crystal  symmetry  case  functional  remark  E_form [eV]
CaCdPH  P63mc  neutral H vacancy, 32-atom cell, from the pure elements  PET-OMat-S (machine-learned potential)  -  0.65
Al5 As1 P2 Sb2  Imm2  neutral antisite As on the Sb sublattice, 70-atom cell, from the pure elements  PBEsol  -  -0.72
PtCu5  Cm  neutral Cu vacancy (site 3 of 5), 36-atom cell, Cu-rich  HSE06  doubtful: it includes the strain energy of another functional's geometry  1.03
Au4 Bi1 Pd3  I4/mmm  neutral Bi vacancy, 32-atom cell, from the pure elements  LDA  doubtful: it includes the strain energy of another functional's geometry  2.16
In1 Pt3  C2/m  neutral Pt vacancy (site 1 of 3), 32-atom cell, In-rich  BLYP  doubtful: it includes the strain energy of another functional's geometry  -0.58
Mg4Rh2AuCu  R-3m  neutral Au vacancy, 32-atom cell, from the pure elements  PBEsol  -  1.48
In1 Pd4 Sr1  F4̄3m  neutral antisite Sr on the In sublattice, 24-atom cell, from the pure elements  SevenNet-l3i5 (machine-learned potential)  -  -1.02
Ba2 P1 Pd6 Si1  R3̄m  neutral C in an interstitial position, 30-atom cell, from the pure elements  HSE06  doubtful: it includes the strain energy of another functional's geometry  2.27
ZrAuCu4  F-43m  neutral Au vacancy, 24-atom cell, from the pure elements  r2SCAN  -  2.75
Au1 La1 Ni4  P6̄m2  neutral Ni vacancy (6-fold site), 36-atom cell, from the pure elements  r2SCAN  doubtful  0.95
In1 Mg1 N1 Sc2  P4/mmm  neutral H in an interstitial position, 30-atom cell, from the pure elements  PBEsol  -  -0.02
Ga1 Pd3 Pt12  P4/mmm  neutral Pd vacancy (site 2 of 2), 32-atom cell, from the pure elements  vdW-DF2  doubtful: it includes the strain energy of another functional's geometry  -0.95